Calculated properties

With PET-OMat-S (machine-learned potential), we obtain for tetragonal intermetallic TiNbCuAl5 (space group P4/mmm, no. 123) a mean atomic volume of 15.7 Å^3/atom.